Simulation summary

formula & system & functional & remark & zinc-67 quadrupolar coupling C_Q [MHz] \\
\hline
amorphous-phase InGaZnO₄ & Zn atom (bonded to 4 O; 3.41 Å from the defect) at interstitial H (charge -1; as a hydroxyl; nearest metals Ga at 2.2 Å, Zn at 2.3 Å, Ga at 2.7 Å, Ga at 2.7 Å and In at 3.0 Å) & HSE06 on r2SCAN geometries & such values missed their lab check; a learned potential made the glass; metals trap two of the electrons, and in HSE06 such forms are almost never as stable as charge +1; the sign means little, as η is near 1 & -25.5 \\